First-principles data

Within HSE06, neutral V_Ir in iridium(VI) oxide [R-3c, No. 167] (32-atom cell, O-rich) (remark: doubtful: it includes the strain energy of another functional's geometry) is found to have a ΔE_f of 6.05 eV. Within r²SCAN, neutral Te_i in BaCuCrTe3 [P21/m, No. 11] (24-atom cell, from the pure elements) is found to have a ΔE_f of 0.83 eV.